The N-N pair (N(i)–N(i)) in wurtzite AlN (in its lowest form at each charge) was studied in r2SCAN meta-GGA (remark: not checked against measurements), where its lowest principal value of the force dipole tensor at defect charge q = +2, Fermi level at the top of the valence band (positive when it dilates the crystal) equals 16.0 eV, its median eigenvalue of Pij for q = +2 and EF = Ev (positive = lattice expansion) equals 24.5 eV and its P1 in the +2 charge state for EF = Ev (elastic dipole principal values ordered P1 ≥ P2 ≥ P3, positive for dilatation of the crystal) equals 34.2 eV.